HSE06 gives InRbPo2 (I4/mcm) a calculated least direct gap of 1.67 eV, a calculated band gap with spin-orbit coupling of 0.70 eV and a calculated least direct gap with spin-orbit coupling of 0.98 eV.

r2SCAN shifted to the HSE06 gap gives CuErPbS3 (Cmcm) (remark: 4f levels left out) a calculated onset above band gap of 0.27 eV, an onset of direct absorption at 10 per μm of 3.23 eV, a direct absorption at 589 nm of 0.00 per μm and an efficiency of an ideal solar cell 0.5 μm thick by direct absorption of 8.2 %.

r²SCAN predicts that La5SrF17 (Cm) has an electron density of states mass of 36 m_e, an effective density of conduction states at 300 K of 5.5e+21 per cm³, a distance to the next conduction band of 0.01 eV, a hole mass of 4.2 m_e, a hole density of states mass of 5.7 m_e and an effective density of valence states at 300 K of 3.4e+20 per cm³.

r2SCAN with spin–orbit coupling predicts that Ta3In2Cl9 (C2/m) has a valence spin splitting of 0.00 meV, a valence spin splitting coefficient α of 0.00 eV Å, a conduction spin splitting of 0.00 meV and a conduction spin splitting coefficient α of 0.00 eV Å.